DFT results

formula  symmetry  system  method  lowest optical phonon at the zone centre (negative if imaginary) [cm⁻¹]
orthorhombic Ru5Ga  Cmmm  same cell size and shape as Fe5Ga  GGA-PBEsol  102.2